{"compound": "CH3CH* on Al-terminated D0₂₃ (tI16) ZrAl3(110)", "method": "rev-vdW-DF2", "shortest C–Al bond length between adsorbate and surface [Å]": 2.00, "r_max(C–H), adsorbate-internal bonds [Å]": 1.11, "C-C bond length of the adsorbed species [Å]": 1.53}
{"compound": "diffusion of the pair of substitutional Mn and a vacancy on Ni sites along the (110) twin boundary in MnP-type NiSi", "method": "DFT-PBEsol", "remark": "not checked against measurements", "migration barrier along [001] [eV]": 1.91, "migration barrier along [1-10] [eV]": 1.91, "lowest-direction migration energy relative to bulk [eV]": -0.58, "migration barrier in the easiest direction minus the bulk's, plus the segregation energy [eV]": -1.02}
{"compound": "rock-salt ZrN", "space_group": "Fm-3m", "system": "vacancy–copper complex (Vac_Zr–Cu_Zr), in the lowest form on its migration path", "method": "RPBE", "remark": "not checked against measurements", "lowest eigenvalue of the elastic dipole tensor (positive for lattice expansion) [eV]": -1.7, "median of the three elastic dipole tensor eigenvalues (positive when the crystal tends to expand) [eV]": -0.5, "highest principal component of the elastic dipole tensor, P_max (positive for expansion of the host) [eV]": -0.3}
{"compound": "Pd atom at the [1-100]-axis symmetric tilt grain boundary on the (11-21) plane of hcp Ru", "system": "substituting for Ru on the boundary plane, one solute atom per 0.84 nm²", "method": "DFT (r2SCAN)", "remark": "this method missed its lab check", "solute segregation energy, referenced to a substitutional site in bulk Ru (negative values favour segregation) [eV]": -0.25}
{"compound": "the aqueous cleavage of the Si-O bond of SiH(CH3)2-OSiH3 (a cluster model of a silylated oxide or low-k film) by HF with H3O⁺", "system": "3 further explicit waters, etchant at 1 mol/L, its parts already together, direct path with no adduct", "method": "B3LYP-D4/C-PCM", "remark": "this method missed its lab check", "increase in Gibbs energy at 25 °C across the pair of points setting the barrier in ωB97M-V [kJ mol⁻¹]": 86.3}
{"compound": "wurtzite AlN", "space_group": "P63mc", "system": "Ca on Al's site, charge +1, spin 1, about Cs symmetry, nucleus: N with 3 Al at 1.91 to 1.94 Å and 1 Ca at 2.23 Å, with the most spin, mean of 2 alike", "method": "hybrid DFT (HSE06)", "¹⁴N isotropic hyperfine coupling constant [MHz]": 11.2, "dipolar hyperfine coupling T of ¹⁴N (A∥ = A_iso + 2T) [MHz]": 17.9, "¹⁴N quadrupole coupling constant e²qQ/h [MHz]": 5.24, "asymmetry parameter η": 0.02, "site spin magnetisation (Voronoi-cell integration) [electrons]": 0.755, "s-projected spin magnetization within the atom's PAW sphere [electrons]": 0.018}
{"compound": "a-C:H (36 at.% H, C96H54)", "system": "reaction C=C + HCl → C(Cl)-CH of one molecule with one C=C bond, at one 1.36 Å bond picked as typical, with the attacked C bonded to 3 C, and the double bond's other C to 3 C at angles of 117° and 117° to the bond", "method": "r²SCAN on r²SCAN+rVV10 geometries", "remark": "the same calculation in r2SCAN+rVV10 missed its lab check on reaction energies; the glass is a bond-switching model", "net reaction energy E_rxn (reference: molecule in vacuum and empty glass matrix, negative values favorable) [eV]": 1.59}
{"compound": "the aqueous equilibrium [TaO(C2HO4)(C2O4)(H2O)2] ⇌ [Ta(C2O4)2(OH)2(H2O)]⁻ + H⁺", "system": "ligand, in any protonation state: oxalate", "method": "ωB97M-V/SMD//B3LYP-D4 with no outer waters and a literature proton hydration energy", "remark": "this method missed its lab check; the method's mean absolute error on like measurements is 4.1 log units", "acid dissociation exponent at 25 °C": -9.6, "standard molar Gibbs energy of reaction at 25 °C [kJ mol⁻¹]": -54.7}
{"compound": "bilayer of H-WSTe (Te-W-S from the bottom) on H-WSTe (S-W-Te from the bottom) in AbA BcB stacking", "system": "sites lettered from the bottom, anions in capitals", "method": "rev-vdW-DF2", "remark": "not checked against measurements; sensitive to the choice of valence shells", "interlayer separation measured between the facing planes of atoms [Å]": 3.607}
{"compound": "thermal ALD of Mo onto the Mo(110) surface, MoCp2Cl2 pulse then O2 pulse", "system": "doses: 10 Pa for 2 s then 100 Pa for 10 s, with 5 s purges", "method": "a mean-field microkinetic model on RPBE//rev-vdW-DF2 (worse than guessing on published processes)", "remark": "this model missed its lab check; the precursor already loosens a ligand as it lands; the model has no sink for the precursor's carbon, so any that stays limits growth; saturation is unsure, as dense layers rebuild the surface; no growth of Mo, with solid Mo4O11 favoured; that may be false, as this functional puts deposition too far uphill", "net Mo growth per cycle at 200 °C [atoms/nm²]": 0.00, "net Mo growth per cycle at 300 °C [atoms/nm²]": 0.00, "net Mo growth per cycle at 400 °C [atoms/nm²]": 0.00}
{"compound": "hydroxylated α-phase Al2O3(0001) at 15.3 bridging OH per nm²", "system": "reaction O-H* + SiMeCl3 → O-SiMeCl2* + HCl (first ligand exchange), 1.37 nm² cell", "method": "transition-state theory on rev-vdW-DF2//r²SCAN+rVV10", "remark": "r2SCAN+rVV10 missed its lab check on barriers", "base-10 logarithm of the forward reaction rate constant (s⁻¹) from the adsorbed complex at 300 °C": 3.5, "base-10 logarithm of the forward reaction rate constant (s⁻¹) from the adsorbed complex at 400 °C": 4.8}
{"compound": "silicon atom replacing tin in a free-standing SnO monolayer", "method": "rev-vdW-DF2", "remark": "the same atoms are lower as another defect; an unsure charge correction; such values missed their lab check", "(2-/-) level relative to the valence band maximum [eV]": 3.33, "(2-/-) level's depth below the conduction band minimum [eV]": -0.28, "(-1/-2) charge transition level relative to the vacuum level [eV]": -2.26}